First-principles data

1. elementary step HCN* + * → CH* + N* on Ru(10$\bar{1}$5): rev-vdW-DF2 (remark: this method missed its lab check) reaction barrier measured from the adsorbed reactant 0.88 eV, transition-state level on the energy profile, with the gas-phase reactant as zero -1.81 eV
2. reaction MoCp(CO)2(NO)* → Mo(CO)2(NO)* + (Cp)* on Mo(110): optB88-vdW//rev-vdW-DF2 (remark: the same calculation in rev-vdW-DF2 missed its lab check; it probably has a faster way to split; DFT didn't follow the whole path) reaction barrier measured from the adsorbed reactant 2.69 eV, transition-state level on the energy profile, with the gas-phase reactant as zero -3.27 eV